[TASK on r2SCAN+rVV10 geometries] Nb-substituted 2H-WSe2 (P63/mmc, 12.5% of the W sublattice, 2.0×10²¹ dopants/cm³), bulk layered crystal, periodic array of neutral dopants, at the undoped r2SCAN+rVV10 lattice, no spin-orbit coupling (remark: not checked against measurements): proportion of the CBM wavefunction residing on Nb = 2.3 %, conduction band edge spin splitting (minority minus majority) = 0.008 eV
[DD-r2SCAN] wurtzite GaN in P63mc, interstitial F next to interstitial H, in its lowest form at each charge (remark: not checked against measurements): algebraically smallest eigenvalue of P_ij, the elastic dipole tensor, in the 0 charge state (positive if the crystal expands) = 11.1 eV, intermediate eigenvalue of the elastic dipole tensor in charge state 0 (positive for lattice expansion) = 12.0 eV, P_1 in the 0 charge state (elastic dipole principal values ordered P_1 ≥ P_2 ≥ P_3, positive for dilatation of the crystal) = 24.9 eV
[transition-state theory on ωB97M-V//r2SCAN+rVV10] a-SiO2 with an OH site density of 4.1 sites/nm², reaction O-H* + Zr(NMe2)4 → O-Zr(NMe2)3* + HNMe2 (Zr(NMe2)4 = tetrakis(dimethylamido)zirconium) at a full inhibitor layer of (dimethylamino)trimethylsilane (bound by SiMe3(NMe2) + H* → SiC3H9* + C2H7N; 2.8 per nm²), 1.45 nm² cell, gas at 10 Pa (remark: not checked against measurements; one patch of a glass that a learned potential made; the slab has a lower form; with estimated vibrations): Arrhenius activation energy of the surface reaction starting from the adsorbed state at 250 °C = 1.47 eV, log10 of the first-order rate constant for reaction of the adsorbed species, in s⁻¹, at 250 °C = -5.5, log10 of the reverse rate constant in s⁻¹ at 250 °C = 2.5, log10 of the reactive sticking coefficient at 250 °C = -17.0
[rev-vdW-DF2] the reaction (CH3)3CNH2* → CH3C(CH2)(CH3)NH2* + H* on Rh(111) precovered with 7.9 NH per nm², 1.01 nm² cell (remark: this method missed its lab check on clean surfaces' barriers; the layer rearranges into a higher form than its reference, and a lower one may exist; it binds differently on the clean surface): change in apparent activation energy relative to the clean surface, both measured from the gas phase = 1.85 eV
[RPBE//rev-vdW-DF2] loss of one Br atom from adsorbed AlH(CH3)2Br to the surface, forming AlH(CH3)2* and Br*, on Al-terminated Al3Ta(110) (remark: the barrier may be too low, as DFT didn't follow the whole path): E_TS − E_IS, with the adsorbed reactant as initial state = 0.80 eV
[ωB97M-V/SMD//B3LYP-D4] initial intermediate in the rupture of the Si-N bond of Si(NH2)(OH)2-NHSiH3, a molecular model of silicon nitride, by the OH⁻ anion in water, 3 further explicit waters, etchant at 1 mol/L, associative path; at this point: adduct: Wiberg bond index (WBI) for the Si-N bond to the departing group = 0.72, central Si atomic charge (IAO) = 1.78 e, intrinsic atomic orbital (IAO) charge of the departing nitrogen = -1.18 e
[r2SCAN+rVV10] vacuum-separated ZrO2 (110) slab containing 8 cation layers and constructed from the monoclinic structure (space group P21/c), with 2 H2O taken up on each face per 39 Å² cell (remark: not checked against measurements; sensitive to the arrangement of H; the k-mesh can miss a band edge): electron affinity (EA) based on the bulk conduction band edge, averaged over the top and bottom surfaces = 1.70 eV
[DFT (PBEsol)] polar orthorhombic (Pca21) HfO2 with La on 18.8% of the cation sites and compensating vacancies on 4.69% of the O sites, stress-free, one quasi-random Hf26La6O61 cell, single domain, axis 1 the long one and 3 along the polarization as counted from fluorite (remark: not checked against measurements; the polar phase is strongly distorted): piezoelectric coefficient e33 = -0.80 C/m², piezoelectric coefficient e31 = -0.90 C/m², piezoelectric coefficient e32 = -0.62 C/m², piezoelectric coefficient e15 = 0.05 C/m², piezoelectric coefficient e24 = 0.39 C/m²
[ωB97M-V/SMD//B3LYP-D4] Si-Ge oxidation reaction of SiH2(OH)-GeH3 (a molecular model of SiGe) with aqueous peroxyacetic acid, 3 further explicit waters, etchant at 1 mol/L, multistep oxidation (remark: this method missed its lab check; the change with temperature is unreliable; ωB97M-V's barriers for Ge and SiGe are far above those from measured etch rates): Gibbs free energy barrier at 80 °C (largest rise from the reactants or any preceding minimum) = 90.6 kJ mol⁻¹, per-bond log10 TST rate (rate in s⁻¹) for 1 M etchant at T = 80 °C = -0.5
[transition-state theory on optB88-vdW//r2SCAN+rVV10 (no better than guessing on published processes)] 2×1 reconstruction of Si(100) saturated with one H per dimer atom, compared against amorphous SiO2 carrying 4.1 OH per nm², initial uptake of MoCl5 after the inhibitor trimethoxy(propyl)silane (100 Pa; a layer with a one-molecule gap in each cell wherever it stays), precursor at 10 Pa (remark: r2SCAN+rVV10 missed its lab check on sticking probabilities; first steps on ideal surfaces, not a film's selectivity; one patch of a glass that a learned potential made; the slab has a lower form; this approach missed its lab check on selectivity; uptake on SiO2 may be too low): common logarithm of the H-terminated Si to SiO2 uptake-rate ratio at T = 250 °C = -1.8, common logarithm of the H-terminated Si to SiO2 uptake-rate ratio at T = 400 °C = -1.2, common logarithm of the H-terminated Si to SiO2 uptake-rate ratio at T = 550 °C = -3.0
[ωB97M-V//ωB97X-D3(BJ)] gas-phase dissociative ionization e⁻ + SiH3(nPr) → SiH2(nPr)⁺ + H + 2 e⁻ (remark: not checked against measurements): thermochemical threshold at 0 K = 10.74 eV
[r2SCAN-D4//ωB97X-D3(BJ)] electron-attachment-induced fragmentation of vapor-phase MoCl(OH) into Mo(OH)⁻ and neutral Cl (remark: not checked against measurements): thermochemical threshold at 0 K = 3.75 eV
[ωB97X-D3(BJ)] gas-phase reaction MoOCl4 + cyclo[OSiH2OSiH2] → MoO(OSiH2OSiH2Cl)Cl3, second reactant: a molecular model of a siloxane ring of two Si; surface modeled: silica (remark: the new group bends back onto the metal, which a surface may not allow): Hirshfeld (stockholder) charge of molybdenum in the product = 0.86 e, Hirshfeld atomic charge of the silicon at the reaction centre in the product = 0.43 e
[r2SCAN meta-GGA] amorphous form of InGaZnO4, H atom (of a hydroxyl; nearest O at 0.970 and 2.23 Å; its O has Zn at 2.00 Å (which has 4 O), In at 2.17 Å (5 O)) at interstitial H (charge +1; as a hydroxyl; nearest metals Zn at 2.4 Å, Ga at 2.5 Å, In at 2.8 Å, In at 2.9 Å and Zn at 2.9 Å) (remark: such values missed their lab check, which had only other elements; a learned potential made the glass; includes a lasting rearrangement of the glass): ²H quadrupole coupling C_Q (eQV_zz/h) = 0.285 MHz, asymmetry η_Q of the quadrupole coupling tensor = 0.02
[harmonic transition-state theory on RPBE//rev-vdW-DF2] reaction SiCl* → Cl* + Si* on Si-terminated ZrSi2(021) (axes c < a < b): log10 of the forward rate constant in s⁻¹ at 200 °C = 2.7, log10 of the forward rate constant in s⁻¹ at 300 °C = 4.4, log10 of the forward rate constant in s⁻¹ at 400 °C = 5.6, log10 of the site-normalized backward rate constant in s⁻¹ at unit coverages, 300 °C = 3.3
[ωB97M-V//r2SCAN+rVV10] a-HfO2 with an OH site density of 6.7 sites/nm², reaction O-H* + Hf(NMe2)4 → O-Hf(NMe2)3* + HNMe2 (Hf(NMe2)4 = tetrakis(dimethylamido)hafnium) at a full inhibitor layer of benzenethiol (bound by PhSH + OH* → C6H5S* + H2O; 4.2 per nm²), 1.19 nm² cell (remark: not checked against measurements; a surface atom is drawn up, over an unknown barrier; one patch of a glass that a learned potential made): reaction energy to the adsorbed products, relative to the separated reactants = 0.97 eV